Q: What does r2SCAN+rVV10 give for Hg1 Pb1 Sr1 (P63mc)?
A: The density is 9.22 g/cm³, the energy above the convex hull of competing phases is -40 meV per atom, the cohesive energy (E_coh) is 2.53 eV atom⁻¹ and the DOS at E_F is 0.11 per eV per atom.

As measured, Pd (Fm-3m) has a shear modulus of 48 GPa (fcc, 293 K) and a Young's modulus of 121 GPa.
Q: What does DFT-r2SCAN give for palladium?
A: The shear modulus is 58 GPa and the Young's modulus (Y) is 156 GPa.

Q: What does DFT-r2SCAN give for the (110) surface of K2SnTe3 (P-1)?
A: The surface energy is 0.1 J/m^2.

Q: What does DFT-r2SCAN give for In1 O4 Ru1 (P21/c)?
A: The theoretical E_g^dir is 0.70 eV and the bandgap calculated with spin–orbit coupling (SOC) is 0.61 eV.

Q: What does DFT-PBEsol give for Au3 Ca3 In1 (Pnma)?
A: The total magnetic moment per atom is 0.0 Bohr magnetons per atom.

Task: estimate the r2SCAN+rVV10 result for a (0 1 0)-oriented Cd1 In1 Sb1 Te1 surface (Pmn21).
Answer: surface energy 0.4 J/m^2

Task: estimate the learned potential, on a structure that it relaxed and DFT didn't result for a (1 0 0)-oriented N3 Nb2 surface (Pnma) (slab: large).
Answer: E_ads(O) from an ML potential on its own relaxed geometry without DFT relaxation 0.585 eV

Q: What does DFT-r2SCAN give for Ca2 O4 Ti1 (Pbam)?
A: The ΔE_f is -3.3 eV atom⁻¹.

Q: What does DFT-r2SCAN give for a (0 0 1)-oriented Fe5 Ga2 Si1 surface (P4/mmm)?
A: The work function is 4.4 eV.

Q: What does RPBE give for a (1 1 1)-oriented C15 CaNi2 surface?
A: The hydrogen adsorption energy calculated with the RPBE functional is -0.767 eV.

Task: estimate the DFT-r2SCAN result for Hf1 P1 Zr1 (Pnnm).
Answer: K_0 148 GPa

Task: estimate the DFT-r2SCAN result for Hf1 In24 O72 Si23 (P312) (nonmagnetic calculation).
Answer: theoretical band gap 3.5 eV

Task: estimate the DFT-HSE06 result for Cl1 Mg2 O4 P1 (Pna21).
Answer: theoretical E_g^dir 6.98 eV

Task: estimate the r2SCAN+rVV10 result for In1 La2 Te1 (R-3m).
Answer: shear modulus 22 GPa and Young's modulus (Y) 58 GPa

Task: estimate the DFT-r2SCAN result for CuAu-ordered InGaSb2.
Answer: area fraction of {001} facets in the Wulff shape 1 %

Measurements on Ca2Al2O5 (Ima2) find a density of 3.481 g/cm³ (X-ray density).
Q: What does r2SCAN+rVV10 give for C2A (Ima2)?
A: The density is 3.53 g/cm³, the energy above the convex hull of competing phases is -4 meV per atom and the cohesive energy (E_coh) is 6.27 eV atom⁻¹.

Q: What does the study of adsorption in HSE06+D4 (starting from r2SCAN's structures) give for a (1 3 0)-oriented As1 Bi1 Mg2 O6 surface (Cmcm)?
A: The HSE06-D4 adsorption energy of OH is 2.19 eV.

Task: estimate the DFT-HSE06 result for Fe2 Ge3 O8 (C2/m).
Answer: theoretical band gap 2.5 eV

Q: What does DFT-r2SCAN give for Ga1 Hf1 Ru1 (P-62m)?
A: The density is 12.02 g/cm³, the energy above the convex hull of competing phases is -26 meV per atom, the cohesive energy (E_coh) is 5.86 eV atom⁻¹ and the DOS at E_F is 0.27 per eV per atom.

Q: What does DFT-r2SCAN give for Bi1 Sb7 Te12 (C2/m)?
A: The density is 6.24 g/cm³, the energy above the convex hull of competing phases is -4 meV per atom and the cohesive energy (E_coh) is 2.52 eV atom⁻¹.

Q: What does DFT-HSE06 give for BaLaCuTe3 (Cmcm)?
A: The theoretical band gap is 1.4 eV.

Q: What does DFT-HSE06 give for Dy2 Nb1 O7 Sc1 (Imma) (remark: 4f levels left out)?
A: The theoretical band gap is 4.0 eV.

Task: estimate the DFT-r2SCAN result for Pm3 Si5 (Fdd2).
Answer: density 5.49 g/cm³, energy above the convex hull of competing phases 3 meV per atom and DOS at E_F 0.49 per eV per atom

Q: What does DFT-r2SCAN give for Ca2 Ga1 Ni1 (R3m)?
A: The ΔE_f is -0.3 eV atom⁻¹.

Task: estimate the DFT-r2SCAN result for the (112) surface of Na2MgGeO4 (I-4).
Answer: surface energy 1.2 J/m^2

Q: What does r2SCAN+rVV10 give for NiAs-type CuSn (P63/mmc)?
A: The shear modulus is 44 GPa and the Young's modulus (Y) is 114 GPa.

Q: What does DFT-r2SCAN give for MgZnSe2 (I-42d)?
A: The ΔE_f is -1.1 eV atom⁻¹.

Q: What does DFT-r2SCAN give for a (1 1 0)-oriented B2 Ca1 Ir2 surface (Fddd)?
A: The surface energy is 1.7 J/m^2.

As measured, Ba (Im-3m) has a density of 3.62 g/cm³ (bcc, 293 K) and a cohesive energy of 1.86 eV per atom (0 K).
Q: What does r2SCAN+rVV10 give for Ba (Im-3m)?
A: The density is 3.64 g/cm³, the cohesive energy (E_coh) is 2.23 eV atom⁻¹ and the DOS at E_F is 1.137 per eV per atom.

Q: What does DFT-r2SCAN give for In31 S32 Ta1 (Cm)?
A: The shear modulus is 17 GPa and the Young's modulus (Y) is 44 GPa.

Q: What does DFT-HSE06 give for N2 Se1 Zr2 (P63/mmc)?
A: The theoretical band gap is 1.1 eV.

Q: What does DFT-HSE06 give for Ba1 O6 Te1 Ti1 (P-31c)?
A: The theoretical E_g^dir is 4.27 eV.